When Sn_Si at the (110) twin boundary of MnP-type NiSi (on a Si site at a distance of 1.9 Å from the grain boundary plane, 1 solute atom per 0.68 nm² of boundary) is calculated with DFT-r2SCAN (remark: not checked against measurements), the segregation energy relative to a substitutional site in bulk NiSi (negative = favorable segregation) is 0.09 eV.